Calculated properties

When an O atom (bonded to 4 In at 2.08 to 2.29 Å) in In2O3 with an amorphous structure (defect-free, quenched sample 4) is calculated with LAK on r2SCAN geometries (remark: such values missed their lab check; a learned potential made the glass), the nuclear quadrupole coupling constant C_Q of ¹⁷O is -2.63 MHz.
When Si(100)-(2×1) with every dimer capped by one OH and one H, the OH groups aligned on one side of the row is calculated with r2SCAN ΔSCF on r2SCAN+rVV10 geometries, the Si 2p3/2 core-level binding energy of an interior atom about 6 Å below the surface (relative to vacuum, calibrated against one experimental peak) is 103.57 eV.
We ran r2SCAN+rVV10 on rutile TiO2 with 1 Ge for Ti in 8 formula units ((110) film clamped to the lattice of IrO2, space group Cm) (remark: not checked against measurements; for one orientation of the dopants) and found that its strain energy relative to the unstrained cell is 163.9 meV per formula unit, its average in-plane normal stress (positive in tension) is 10.0 GPa, its in-plane strain εa imposed through the basal lattice constant (tensile > 0) is -1.98 % and its in-plane strain ε∥ applied via c (> 0 for tension) is 7.33 %.
When the dissociation of adsorbed CH3CH2CH2C into adsorbed CH3CH2CHC and adsorbed H on the Ru/Si-terminated (110) surface of CsCl-type RuSi is calculated with r2SCAN+rVV10//rev-vdW-DF2 (remark: the same calculation in rev-vdW-DF2 missed its lab check), the activation barrier relative to the adsorbed reactant is 0.28 eV.
When the gas-phase reaction VCl3(NCO) → VCl3 + NCO is calculated with a collision-limit estimate on ωB97M(2)//PBE0-D3(BJ) (remark: not checked against measurements), the upper bound on log10(k∞/s⁻¹) at 200 °C is -18.4, the upper bound on log10(k∞/s⁻¹) at 300 °C is -12.0 and the upper bound on log10(k∞/s⁻¹) at 400 °C is -7.5.
We ran HSE06-D3(BJ)//r2SCAN+rVV10 on the etch step (*O)3Si(CH3) + F(g) → (*O)3Si(CH2•) + HF(g) (F• taking H) on hydroxylated α-cristobalite SiO2(101) surface with a single-silanol density of 4.9 OH/nm² (1.63 nm² cell) (remark: not checked against measurements) and found that its ΔE (separated reactants → separated products) is -1.33 eV, its ΔE_rxn (separated reactants → adsorbed products, before desorption) is -1.91 eV and its desorption energy of the gaseous reaction product is 0.57 eV.
When polar orthorhombic (Pca21) HfO2 with Sr on 3.12% of the cation sites and compensating vacancies on 1.56% of the O sites (stress-free, one quasi-random Hf31SrO63 cell, uniform polarization reversal with the polar and spacer layers swapping roles) is calculated with r2SCAN (remark: the same calculation in r2SCAN+rVV10 missed its lab check; another path to the same state is lower; real films switch at far lower fields), the homogeneous-switching coercive field from the path's steepest slope, forward is 15.2 MV/cm and the intrinsic coercive field from the maximum slope of the switching path, backward is 12.6 MV/cm.
We ran r2SCAN on beryllium on the titanium site in anatase titania [No. 141] (remark: this charge state isn't settled) and found that its nearest-neighbour Be–O distance, charge state +4 is 1.53 angstrom, its magnitude of the Be displacement from its lattice site for defect charge +4 is 0.80 angstrom, its nearest-neighbour Be–O distance, charge state +1 is 1.59 angstrom and its magnitude of the Be displacement from its lattice site for defect charge +1 is 0.70 angstrom.
When adsorbed AlH(CH2CHCH2) on Al/Ir-terminated IrAl(110) is calculated with rev-vdW-DF2, the d_min(Al–Ir), adsorbate Al to surface Ir is 2.42 angstrom, the shortest bond between an Al atom of the adsorbate and an Al atom of the surface is 2.61 angstrom, the d_min(C–Ir), adsorbate C to surface Ir is 2.19 angstrom, the d_min(H–Ir), adsorbate H to surface Ir is 1.65 angstrom, the Al–C bond distance in the adsorbate is 2.04 angstrom and the maximum C–C bond distance in the adsorbate is 1.53 angstrom.
We ran optB86b-vdW on r2SCAN geometries on Al on B's site in TaB2 [P6/mmm] (remark: not checked against measurements) and found that its Al impurity formation energy, referenced to bulk Al and bulk B is 3.96 eV.
We ran harmonic transition-state theory on r2SCAN+rVV10//rev-vdW-DF2 on the reaction AlH* → Al* + H* on Al/Ni-terminated NiAl(110) (remark: the same calculation in rev-vdW-DF2 missed its lab check on barriers) and found that its log10 of the rate constant of the forward reaction in s⁻¹ at 200 °C is 6.2, its log10 of the rate constant of the forward reaction in s⁻¹ at 300 °C is 7.4, its log10 of the rate constant of the forward reaction in s⁻¹ at 400 °C is 8.2 and its log10(k_rev/s⁻¹) at 300 °C, per site at unit coverages is 10.4.
When the gas-phase dissociation Sb(iPr)Cl2 → Sb(iPr)Cl + Cl is calculated with ωB97M-V//ωB97X-D3(BJ) (remark: not checked against measurements), the bond strength (BDE, 0 K) is 3.47 eV.
We ran CCSD(T)//ωB97X-D3(BJ) on gaseous Ti(OiPr) (name: isopropoxotitanium) (remark: not checked against measurements; a ground state's spin is unsure) and found that its vertical ionisation energy (VIE) is 6.17 eV, its adiabatic ionization potential is 5.86 eV, its vertical electron affinity (VEA) is 0.85 eV and its adiabatic electron affinity is 0.91 eV.
We ran r2SCAN on r2SCAN+rVV10 geometries on a vacuum-separated ZrO2 (001) slab containing 6 cation planes and constructed from the non-centrosymmetric orthorhombic structure (space group Pca2_1) (polar axis c, 1×2 cell, with 3 × (OH⁻ added on the positive face and H⁺ added on the negative face) per 53 Å² cell) (remark: not checked against measurements; includes the effect of the field from its faces' net charge) and found that its slab energy in excess of the bulk crystal and free H2O at 0 K, divided by the total area of both surfaces is 0.779 J m⁻² and its E_form from bulk monoclinic P21/c and free molecular H2O at 0 K is 266.3 meV per cation.
We ran r2SCAN+rVV10 on layered hexagonal GaN (layers constrained to be planar) with 25% of all cations replaced by Sc, exclusively in alternate basal planes (stress-free, Ga36Sc12N48 cell) (remark: not checked against measurements) and found that its energy relative to the wurtzite phase is 283.9 meV per formula unit.
When the surface reaction CCH2CH2CH(O)CHC(ads) + O(ads) → CCHCH2CH(O)CHC(ads) + OH(ads) on W(110) is calculated with rev-vdW-DF2 (remark: this method missed its lab check), the ΔE‡ from the separately adsorbed reactants is 1.47 eV.